DFT results

vdW-DF2 gives CaC6 (R-3m) an electronic DOS in a window of about ±0.4 eV centered on the Fermi energy of 0.202 states/eV per atom.
HSEsol gives chromium gallium carbide MAX phase (P63/mmc) an electronic DOS in a window of about ±0.4 eV centered on the Fermi energy of 0.361 states/eV per atom.
LDA predicts that HfCo5 (F-43m) has an electronic DOS in a window of about ±0.4 eV centered on the Fermi energy of 1.381 states/eV per atom, a spin polarization ratio near the Fermi energy of -66.85 % and a maximum local spin moment of 1.641 μ_B.
rev-vdW-DF2 predicts that Sr2FeO3Br (P4/nmm) has an electronic DOS in a window of about ±0.4 eV centered on the Fermi energy of 0.402 states/eV per atom and a maximum local spin moment of 3.419 μ_B.
vdW-DF-cx predicts that Cd substituting for Cu in Mg3Y3PdCuGa (P-6) (25% Cd) has an electronic DOS in a window of about ±0.4 eV centered on the Fermi energy of 0.716 states/eV per atom.
r2SCAN gives S_N in Mo3Ni2N (P4132) (site fraction 1/4) an electronic DOS in a window of about ±0.4 eV centered on the Fermi energy of 0.649 states/eV per atom.
HSE06 predicts that Si_Ge in Ti2GeN (R-3m) (site fraction 1/7) has an electronic DOS in a window of about ±0.4 eV centered on the Fermi energy of 0.486 states/eV per atom.
r2SCAN-L gives neutral V_Ag (site 3 of 4) in Ag7Al (P4/mmm) (supercell size: 32 atoms) (remark: doubtful) an electronic DOS in a window of about ±0.4 eV centered on the Fermi energy of 0.308 states/eV per atom.